{"formula": "Mg2Sc2AlGaO8", "sg": "Pm", "xc": "LDA", "mixing energy relative to MgScGaO4 and MgScAlO4 in the R3m structure [meV atom⁻¹]": -0.352}